DFT results

Formula	Symmetry	System	lab value	Theory	Result
RbNaPd4P4	Pmc21	(100) surface	-	DFT (r2SCAN)	work function Φ 1.79 eV
YPtGa	Pnma	-	-	DFT (r2SCAN)	net spin moment 0.00 μB/atom
Hf$_4$NS	P$\bar{6}$m2	-	-	DFT (r2SCAN)	largest atomic magnetic moment 0.11 μB; spin polarization ratio at the Fermi energy (absolute value) 5 %
CaHf$_4$Pd$_3$	P4/mmm	(001)-oriented surface, different surface termination	-	DFT (r2SCAN)	surface formation energy 1.30 J m⁻²
LaLu$_3$Ir$_4$	P4/mmm	-	-	DFT (r2SCAN)	average volume per atom 19.6 Å³ per atom
ZnO (zinc oxide)	F$\bar{4}$3m	-	ZnO (zincite, P63mc): formation enthalpy = -348.3 kJ/mol, or -1.805 eV/atom (298 K)	r2SCAN+rVV10	E$_{form}$ -1.66 eV atom⁻¹
PaCF	P6$_3$mc	-	-	hybrid DFT (HSE06)	theoretical lowest direct bandgap 1.45 eV
Mo2SbS2	P21/m	-	-	DFT (PBEsol)	E$_{form}$ -0.62 eV atom⁻¹
Sc$_2$MgZrAs$_4$	I4/mmm	-	-	DFT (r2SCAN)	average volume per atom 20.7 Å³ per atom
Si: silicon with 2 Cu and 1 Si added, structure a84162	-	-	-	DFT (r2SCAN)	energy relative to the initial configuration -1.16 eV
stillwellite-type calcium borophosphate	-	-	-	DFT (r2SCAN)	E$_{form}$ -2.87 eV atom⁻¹
Te$_2$Br (ditellurium bromide)	P4/nmm	-	Te2Br (orthorhombic, Pnma): density = 5.8 g/cm³	r2SCAN+rVV10	density ρ 5.43 g/cc; formation energy with respect to competing phases 76 meV per atom; atomisation energy per atom 2.27 eV atom⁻¹; DOS(E$_F$) 0.26 per eV per atom